| Compound | Space group | Method | Enthalpy of formation [eV per atom] |
|---|---|---|---|
| orthorhombic Ba2SrSb2 | Pnma | r2SCAN+rVV10 | -1.3 |
| trigonal BaTaNbO6 | P312 | r²SCAN | -3.2 |
| LiGd2N2 | P4/nmm | r²SCAN | -1.4 |
| Ba4ZnTiOs2O12 | R-3m | r²SCAN | -2.5 |